r2SCAN gives TaNb4Rh5 (P4/mmm) (remark: metallic, and in good metals electrons carry most of the heat) a K/G of 2.91, a longitudinal sound velocity of 5.56 km s⁻¹, a shear wave velocity of 2.70 km s⁻¹, an average speed of sound of 3.03 km s⁻¹, a Debye characteristic temperature of 361 K and a minimal lattice thermal conductivity (k_min) of 0.98 W/(m K). r2SCAN+rVV10 gives tetragonal PbF4 (lead tetrafluoride) (I4/mmm) a bulk modulus B_0 of 50 GPa.